Crystal; Symmetry; Case; Theory; Remark; Result
exposed (111) plane of Hf0.5Zr0.5O2 in the polar orthorhombic Pca21 structure; -; polar axis c, with water at a chemical potential of -1.0 eV from a free molecule's energy at 0 K, lowest termination found, mean of both sides, with H⁺ taken off on the polarization's positive face and H⁺ added on its negative one; r²SCAN+rVV10; not checked against measurements; water coverage 8.8 H2O per nm²
cubic Sn7Ir3; #229; cell and coordinates from the r²SCAN meta-GGA; DFT-PBEsol; -; "Sharvin conductance per unit area through the (001) plane 0.0879 ×10¹⁵ S/m²; Sharvin conductance per unit area through the (110) plane 0.0844 ×10¹⁵ S/m²; Sharvin conductance per unit area through the (111) plane 0.0851 ×10¹⁵ S/m²"
MeNH2 adsorbed on bare Mo(110); -; undissociated, 0.89 molecules/nm²; RPBE; -; shortest bond length between an N atom of the adsorbate and an Mo atom of the surface 2.37 Å
wurtzite ZnO with Na on 16.7% of the cation sites and Ga on 16.7% of the cation sites; -; stress-free, one quasi-random Zn32Na8Ga8O48 cell; DFT-r2SCAN; not checked against measurements; k_t² 8.5 %
TiN(111), with a full layer of O in the places of the next N, and H on one O in three; -; N atom (bonded to 2 H and 2 C) of intact adsorbed HNMe2, coverage 1.08 per nm²; r²SCAN ΔSCF on r²SCAN+rVV10 geometries; "not checked against measurements; an idealized termination; at best metastable, as a reacted form is lower; the hole is probably overscreened in this small cell"; "core-level N 1s binding-energy shift (relative to N bonded to H and 2 C in gaseous HNMe2, after adding the adsorbate-free surface's work function) 0.39 eV; final-state (screening) part of the N 1s shift (relative to N bonded to H and 2 C in gaseous HNMe2, after adding the adsorbate-free surface's work function) -2.00 eV"
cubic AlRu; #221; C at a vacancy trap on the Al sublattice; DFT-r2SCAN; "not checked against measurements; the lone vacancy reconstructs, with one Ru atom moved from its own site to a site of Al"; "log10 of the vacancy concentration per host atom required to trap 50% of the C at 100 °C -14.9; log10 of the vacancy concentration per host atom required to trap 50% of the C at 400 °C -8.2; log10 of the vacancy concentration per host atom required to trap 50% of the C at 800 °C -5.1"
reaction [Mo(OH)4(H2O)2] + Cl⁻ + H⁺ ⇌ [MoCl(OH)3(H2O)2] + H2O in aqueous solution; -; -; r²SCAN-D4/SMD//B3LYP-D4 with no outer waters and a literature proton hydration energy; not checked against measurements, and ωB97M-V/SMD's mean absolute error on binding constants is 8.1 log units; logarithm of the equilibrium constant (log_10 K) at 25 °C 14.3
am-In2O3; -; "In atom (bonded to 5 O; 2.60 Å from the defect) at interstitial H (charge -1; as a hydroxyl; nearest metals In at 2.6 Å, In at 2.7 Å, In at 3.0 Å, In at 3.2 Å and In at 3.2 Å)"; DFT-r2SCAN; "such values missed their lab check, which had only other elements; a learned potential made the glass; it may ionize in a larger cell; metals trap two of the electrons, and in HSE06 such forms are almost never as stable as charge +1; includes a lasting rearrangement of the glass"; "nuclear quadrupole interaction constant C_Q(¹¹⁵In) 255 MHz; asymmetry ηQ of the quadrupole coupling tensor 0.50"